Calculated properties

r2SCAN meta-GGA predicts that ZnIr₂S₄ (zinc iridium sulfide) (space group Fd3̄m) (remark: without LO-TO splitting) has a highest zone-center phonon frequency of 404 cm-1.
r2SCAN+SOC gives ordered ZrAgAl₀.₂₅Ga₀.₇₅ (space group Imm2) (remark: doubtful: it includes the strain energy of another functional's geometry) an energy of mixing from ZrAgAl and ZrAgGa in the P-6m2 structure of -0.444 meV/atom.
DFT (PBEsol) predicts that ordered Zn₀.₅Cd₀.₅Se₀.₂₅S₀.₇₅ (space group P1) has a bulk modulus of 62 GPa.
WC gives Ag2Al2S3Te (space group C2) a formation energy of -0.63 eV/atom.